Calculated properties

When a sheet of PbTiO3 is calculated with PBEsol+U (remark: doubtful), the IP is 4.8 eV.